DFT results

substrate-free HfO2 film 8 cation layers thick, cut parallel to the (001) plane of the tetragonal P42/nmc crystal, indexed on a 3.6 × 3.6 × 5.2 Å cell, in-plane lattice relaxed, with areas as cut, bare by PBEsol in Quantum ESPRESSO on r2SCAN+rVV10 geometries (remark: not checked against measurements; the film left that phase as it relaxed, and what it became depends on the search) => slab energy in excess of the bulk crystal divided by the total area of both surfaces 0.859 J m⁻²
a free-standing (001) film of 6 cation layers cut from non-polar orthorhombic (Pbcn) ZrO2, indexed on a 5.0 × 5.6 × 5.2 Å cell, bare by LDA on r2SCAN+rVV10 geometries (remark: not checked against measurements; the Pbcn crystal isn't quite a minimum; the film left that phase as it relaxed, and what it became depends on the search) => slab energy in excess of the bulk crystal divided by the total area of both surfaces 1.496 J m⁻², energy with respect to the bulk monoclinic (P21/c) phase 637.7 meV per cation, absolute difference in E_vac between the top and bottom surfaces 0.00 eV
a free-standing (001) film of 6 cation layers cut from polar orthorhombic (Pca21) Hf0.5Zr0.5O2, polar axis c, Hf and Zr in alternate planes, with 2 × (F⁻ added on the positive face and O replaced by F on the negative face) per 26 Å² cell, faces named by its polarization as cut by r2SCAN+rVV10 (remark: not checked against measurements; the film left that phase as it relaxed, and what it became depends on the search) => surface excess energy per unit area, averaged over the top and bottom surfaces and referenced to the crystal and free HF and H2O at 0 K -0.024 J m⁻², energy above the monoclinic bulk (space group P21/c), with HF and H2O referenced to the free molecules at 0 K 32.7 meV per cation, vacuum level of the positively polarized surface relative to the negatively polarized surface 0.01 eV